## F hopping along Si³⁺-O-Si⁴⁺ at a Si(111)/SiO2 interface, model B (across 22: Si-O-Si 137°) at -2.4% strain with charge -1
HSE06 (CP2K, on relaxed structures, arrangements: 3, auxiliary basis: admm-tz2p, cutoff ry: 1200, force limit: 0.02) results
defect formation energy E_form (atom referenced to its energy in c-Si, reference host in the same charge state): -2.30 eV

## P hopping along O-Si⁴⁺-O at a Si(111)/SiO2 interface, model E (around 28: Si-O-Si 149° and 148°) at +3.7% strain with charge +1
HSE06 results
defect formation energy E_form (atom referenced to its energy in c-Si, reference host in the same charge state): 4.04 eV

## B migration along O-Ge-O with Ge substituting for Si⁴⁺ in amorphous SiO2 (model A, charge state +1, around site 76, Si-O-Si angles 137° and 158°)
HSE06 results
defect formation energy E_form (atom referenced to its energy in c-Si, reference host in the same charge state): -3.63 eV

## elementary silicon diffusion step for charge q = +1 via Si(4+)-O-Si(4+) in amorphous SiO2 structure F (crossing 24, 131° Si-O-Si angle)
HSE06 results
defect formation energy E_form (atom referenced to its energy in c-Si, reference host in the same charge state): -0.16 eV
total-energy change for the migration step: -0.190 eV
migration barrier: 0.83 eV

## Na migration in the +1 charge state along O-Si⁴⁺-O at the Si(001)/SiO2 interface under -1.5% strain (model B, around site 15, Si-O-Si angles 143° and 135°)
HSE06 results
defect formation energy E_form (atom referenced to its energy in c-Si, reference host in the same charge state): -3.37 eV
total-energy change for the migration step: -1.11 eV
migration barrier: 0.0400 eV

## B hopping along Si⁰-Si²⁺-O at a Si(110)/SiO2 interface, model E (entry 21: Si-Si 2.37 Å, Si-O-Si 134°) with charge +1
HSE06 results
defect formation energy E_form (atom referenced to its energy in c-Si, reference host in the same charge state): 0.96 eV
total-energy change for the migration step: 0.860 eV
migration barrier: 2.19 eV

## gallium diffusion via O–Si⁴⁺–O around site 18 in SiO2/Si(110) interface model E with net charge +1 (∠Si–O–Si = 146° and 124°)
r²SCAN (VASP, on a learned potential's structure, spin orbit: False) results
defect formation energy E_form (atom referenced to its energy in c-Si, reference host in the same charge state): 2.78 eV